We ran r2SCAN molecular dynamics on the recoil ejection of Cl from the surface of hydroxylated monoclinic HfO2(001), with 7.6 bridging OH per nm², then modified (OH replaced by Cl: 0.9 per nm²) (momentum imparted along the outward normal to the topmost atom, Cl, held to the surface by 2 Cl-Hf bonds, 1.06 nm² surface cell at 0 K) (remark: not checked against measurements) and found that its est. post-escape outward K.E. of Cl (recoil energy 6.884 eV) is 0.44 eV and its est. post-escape outward K.E. of Cl (recoil energy 7.768 eV) is 1.35 eV. We ran r2SCAN molecular dynamics on the recoil ejection of Cl from the surface of initially bare cubic TaN(100), then modified (added Cl: 2.6 per nm²) (kick along the outward normal to the Cl atom, which has 1 Cl-Ta bond to the surface and is outermost, 0.77 nm² cell at 0 K) (remark: not checked against measurements) and found that its est. post-escape outward K.E. of Cl (recoil energy 6.755 eV) is 2.21 eV. We ran r2SCAN molecular dynamics on the recoil ejection of Cl from the surface of initially bare amorphous InGaZnO4, then with 0.9 HCl per nm² added (momentum imparted along the outward normal to the topmost atom, Cl, held to the surface by 2 Cl-Zn bonds, 1.16 nm² surface cell at 0 K) (remark: not checked against measurements; the fragment may still share charge with the slab where its flight was stopped; a learned potential made the glass) and found that its est. post-escape outward K.E. of Cl (recoil energy 4.865 eV) is 0.12 eV.